{"compound": "zinc-blende Si₀.₅Ge₀.₅", "space_group": "F-43m, no. 216", "system": "Mn in an interstitial position, an ordered alloy, charge +1, spin 2, about C3v symmetry, nucleus: Mn with 4 Si at 2.40 to 2.52 Å and 6 Ge at 2.81 to 2.83 Å, part of the defect and with the most spin", "method": "HSE", "remark": "not checked against measurements", "quadrupole coupling eQVzz/h of ⁵⁵Mn [MHz]": -53.5, "field-gradient asymmetry η": 0.00}
{"compound": "rutile TiO2", "space_group": "P42/mnm", "system": "Mn on Ti's site, charge -2, spin 5/2, about D2h symmetry, nucleus: Mn with 6 O at 2.07 to 2.11 Å, part of the defect and with the most spin", "method": "PBEsol on HSE06 geometries", "remark": "not checked against measurements", "quadrupole coupling eQVzz/h of ⁵⁵Mn [MHz]": 12.5}